Calculated properties

[ωB97M-V//ωB97X-D3(BJ)] gaseous AsH2(iPr), name: isopropylarsine: As 4p component of the MO emptied upon vertical ionization = 64 %, C 2p component of the MO emptied upon vertical ionization = 16 %, As 4s component of the MO emptied upon vertical ionization = 10 %, H 1s component of the MO emptied upon vertical ionization = 8 %, r_rms (ionized orbital, vertical ionization) = 1.8 Å